DFT results

Compound  Symmetry  Functional  Result
Zn3GaO4  I-42m, no. 121  r²SCAN+rVV10  density of states within about 0.2 eV of the Fermi energy 0.096 states/eV per atom
Ga6PSb5  P3m1  PET-MAD-S 1.6 (machine-learned potential)  heat of formation -0.23 eV/atom